DFT results

Within r²SCAN+SOC, zirconium substituting for titanium (next to 6 V) in trigonal V7Ti5 (#164) (on 1 of 15 sublattice sites) (remark: doubtful: it includes the strain energy of another functional's geometry) is found to have a substitutional energy of 0.11 eV.

Ca substituting for Mg in MgSnSb2 (I-42d) (1 in 10) was studied in DFT-PBEsol, where its substitutional energy equals -0.40 eV.

Pt substituting for Ir in IrN2 (P21/c) (1 in 12) was studied in DFT-PBEsol (remark: doubtful: the cell isn't fully relaxed), where its substitutional energy equals 0.94 eV.

Ge substituting for Al (site 2 of 2) in La12AgAl3 (P4/mmm) (1 in 6) was studied in DFT-r2SCAN, where its substitutional energy equals -0.87 eV.

Within MACE-MPA-0 (machine-learned potential), Al substituting for Ga (8-fold site) in La2YPt4Ga3 (C222) (1 in 9) (remark: doubtful) is found to have a substitutional energy of -0.07 eV.

Within DFT-PBEsol, arsenic substituting for tellurium in orthorhombic CdAg2SiSe2Te2 (#42) (on 1 of 8 sublattice sites) is found to have a substitutional energy of 0.63 eV.

Selenium substituting for arsenic in tetragonal Sr4As2Te (#141) (on 1 of 8 sublattice sites) was studied in MS0 (remark: doubtful: it includes the strain energy of another functional's geometry), where its substitutional energy equals -0.75 eV.

Within GAM, potassium substituting for lanthanum in orthorhombic GaZn3La2Ge4 (#21) (on 1 of 6 sublattice sites) (remark: doubtful: it includes the strain energy of another functional's geometry) is found to have a substitutional energy of 1.60 eV.

Within DFT-HSE06, Au substituting for Pt in Mg2PtPd (Cmmm) (1 in 8) is found to have a substitutional energy of 1.00 eV.

Within PET-MAD-S 1.6 (machine-learned potential), Sc substituting for Y in YIr2GaSi (P4/nmm) (1 in 8) is found to have a substitutional energy of 0.59 eV.

Within DFT-HSE06, germanium substituting for boron in hexagonal Ca3BSbO3 (#194) (on 1 of 6 sublattice sites) is found to have a substitutional energy of 4.37 eV.

Within DFT-HSE06, silicon substituting for germanium in tetragonal ZnAg2GeTe4 (#82) (on 1 of 4 sublattice sites) is found to have a substitutional energy of -0.09 eV.

Copper substituting for tellurium (site 3 of 3) in α-arsenic telluride (on 1 of 18 sublattice sites) was studied in rVV10, where its substitutional energy equals 1.52 eV.

Magnesium substituting for tantalum (site 1 of 2) in 4Hb-tantalum disulfide (on 1 of 12 sublattice sites) was studied in DFT-r2SCAN (remark: doubtful: it includes the strain energy of another functional's geometry), where its substitutional energy equals 0.53 eV.

Arsenic substituting for phosphorus (site 1 of 2) in orthorhombic Al2In2NP3 (#25) (on 1 of 12 sublattice sites) was studied in vdW-DF3-opt2 (remark: doubtful: it includes the strain energy of another functional's geometry), where its substitutional energy equals 0.32 eV.

Within optB88-vdW, germanium substituting for aluminum in orthorhombic AlLiSi2O6 (#21) (on 1 of 4 sublattice sites) (remark: doubtful: it includes the strain energy of another functional's geometry) is found to have a substitutional energy of 6.36 eV.